Calculated properties

Formula & expt. & Theory & Calculated minimum vertical band gap [eV] \\
\hline
cubic ZnS & band gap 3.54 eV (β, 300 K) & r²SCAN & 2.746 \\